Computed values

cyclo[C(CHCH)CH(O)CHCHCHCH](ads) on Ru(10$\bar{1}$1)
functional: rev-vdW-DF2
nearest-neighbour C_ads–Ru_surf distance: 2.04 angstrom
nearest-neighbour O_ads–Ru_surf distance: 2.09 angstrom
longest carbon-carbon bond length in the adsorbate: 1.53 angstrom
internal C-O bond length of the adsorbate: 1.45 angstrom